Crystal & Symmetry & Method & Result \\
\hline
tetragonal CaPtAgGa$_2$ & P4/nmm & r²SCAN & reflectivity at 450 nm 63 %; reflectivity at 550 nm 70 %; reflectivity at 633 nm 70 %; reflectivity at 650 nm 70 % \\
Co2Ta9Se6 & P-62m & r²SCAN & largest magnetic moment from the spin density integrated over an atomic sphere 0.87 Bohr magnetons \\
monoclinic SrLaMnSbO$_6$ & Pc & r2SCAN+U & average net Bader charge per Sr atom 1.62 e; average net Bader charge per La atom 2.17 e; average net Bader charge per Mn atom 1.56 e; average net Bader charge per Sb atom 3.00 e; average net Bader charge per O atom -1.39 e \\
tetragonal TaW$_4$Si$_{10}$ & I4/mmm & r²SCAN & density of states at the Fermi level 0.14 per eV per atom \\
tetragonal Li$_4$CdZnSn$_2$ & P-4m2 & r²SCAN & N(E$_F$) with SOC 0.02 per eV per atom \\
rhombohedral Y$_6$IrO$_{12}$ & R-3 & r2SCAN shifted to the HSE06 gap & n(0) 2.19; electronic part of the relative permittivity (ε$_{el}$) 4.78; refractive index at 589 nm 2.42; double refraction at long wavelengths 0.041; birefringence at 589 nm 0.033; optical absorption edge at 1 μm⁻¹ (direct transitions only) 2.32 eV \\
monoclinic Bi$_2$NiF$_8$ & C2/m & r2SCAN+U+rVV10 & DOS effective mass m*$_{DOS}$ (holes) 9.8 m_e; N$_v$ at 300 K 7.7e+20 cm^-3; energy separation to the next valence band of the same spin 0.02 eV \\
monoclinic SrCaCo & C2/m & r2SCAN+rVV10 & partial DOS of Sr 4d states at E$_F$ per eV and Sr atom 0.48; partial DOS of Ca 3d states at E$_F$ per eV and Ca atom 0.24; partial DOS of Co 3d states at E$_F$ per eV and Co atom 0.47 \\